AM05 predicts that the point defect N$_\text{O}$ in CrGaB$_{2}$O$_{6}$ (R-3) (1 out of 24) has a net spin magnetisation per cell of 11 μB and a maximum site-projected spin moment of 2.808 μB.
HSE06 gives Ca$_{4}$InSnGe$_{4}$ (P4/m) (remark: doubtful: it includes the strain energy of another functional's geometry) a formation energy of -0.55 eV atom⁻¹.